With DFT (r2SCAN), we obtain for Mg₂Ir₃PtSn₄ (P-4m2, #115) a g(EF) of 0.41 per eV per atom. Calculations on ordered Mg₀.₈Zn₀.₂Rh (P4/mmm, #123) with DFT (r2SCAN) yield a bulk modulus B of 138 GPa. With r²SCAN+rVV10, we obtain for Cs₂NaEuCl₆ double perovskite a formation enthalpy of -2.4 eV/atom. With r²SCAN shifted to the HSE06 gap, we obtain for Rb₂AmP₄O₁₂ (I-4, #82) a computed absorption onset energy minus bandgap of 1.49 eV, an optical absorption edge at 10 μm⁻¹ (direct transitions only) of 3.71 eV, an absorption coefficient at 589 nm from direct transitions of 0.024 per μm and a η_max of an ideal 0.5 μm thick solar cell (direct transitions only) of 3.7 %. Calculations on Ag6ZnSn (Amm2) with DFT (r2SCAN) yield a formation enthalpy of 0.0 eV/atom. With DFT (r2SCAN), we obtain for the 119Sn Mössbauer spectrum of MgCdSnO₄ (Imma, #74) a Sn IS vs. CaSnO₃ or SnO₂ of 0.25 mm/s, a quadrupolar splitting for Sn of 1.04 mm/s, an EFG tensor eigenvalue Vzz for Sn of -11.6 ×10²¹ V/m² and a ηQ(Sn) of 0.69. Calculations on Y3Cu2 (P4/mbm) with DFT (r2SCAN) yield a real permittivity ε′ at 633 nm of -9.1 and an optical dielectric constant (imaginary part, 633 nm) of 14. Calculations on 4H-BaSrMn₂O₆ with r²SCAN+U yield a ratio of bulk modulus to shear modulus of 1.58, a longitudinal sound velocity of 6.57 km s⁻¹, a transverse sound velocity of 3.85 km s⁻¹, an average acoustic velocity of 4.27 km s⁻¹, a Debye temp. of 552 K and a theoretical minimum κL of 1.5 W/m-K. Calculations on SrCeAlS4 (P21/m) with DFT (r2SCAN) yield a computed minimum direct band gap of 1.00 eV. With DFT (r2SCAN), we obtain for La₂Ni₆GaSi (C2/m, #12) a N_5d(EF) of La in states/(eV·La atom) of 0.64, a N_4f(EF) of La in states/(eV·La atom) of 0.058, a N_3d(EF) of Ni in states/(eV·Ni atom) of 0.55, a N_4s(EF) of Ga in states/(eV·Ga atom) of 0.041, a N_4p(EF) of Ga in states/(eV·Ga atom) of 0.49 and a N_3p(EF) of Si in states/(eV·Si atom) of 0.54. With r²SCAN + SOC, we obtain for NaTlTiF6 (P312) a valence-band spin splitting of 0.00 meV and a spin-splitting energy ΔE (CB) of 8 meV. With DFT (r2SCAN), we obtain for TiPd₂Au₂ (C2/m, #12) a magnitude of e²qQ/h at the Pd site of 76.9 MHz and a highest zero-field quadrupole resonance frequency of the Pd nuclei of 21.2 MHz. With DFT (r2SCAN), we obtain for Mn₂VSn (Fm-3m, #225) a bare intraband plasma frequency ħω_p of 2.84 eV, a lowest volume plasmon energy Ep of 15.50 eV, an αs (opaque sample) of 49 %, a luminous transmittance T_lum for a 10 nm thin film of 19 % and an interband ε2 averaged over 800–2500 nm of 17. With DFT (r2SCAN), we obtain for K₆Na₁₄MgTl₁₈ (Pm-3, #200) an n-type DOS effective mass of 1.0 m_e, an effective density of states in the conduction band at 300 K of 2.6e+19 cm⁻³, an energy of the next conduction band above the lowest one of 0.00 eV, a hole eff. mass of 0.56 m_e, a density-of-states mass md* for holes of 1.6 m_e and a VB effective density of states at 300 K of 5e+19 cm⁻³. With DFT (r2SCAN), we obtain for LaPdGa6 (P4/mmm) a NN Ga–Ga separation of 2.42 Å, a minimum palladium–gallium bond distance d_min of 2.57 Å and a minimum lanthanum–gallium bond distance d_min of 3.34 Å. Calculations on Sr₂RhGe₂ (C2/m, #12) with DFT (r2SCAN) yield a formation enthalpy of -0.7 eV/atom.